First-principles data

wurtzite GaN in P63mc, In on Ga's site next to interstitial F by HSE06 hybrid DFT (remark: In_Ga–F_i can rearrange into a lower defect; F_i can rearrange into a lower defect) -> complex binding energy for In_Ga^× + F_i′ -> (In_Ga-F_i)′ (positive if bound) 0.24 eV